InBe4Cd15S20 (P1) was studied in r2SCANh, where its computed band-gap energy equals 0.68 eV.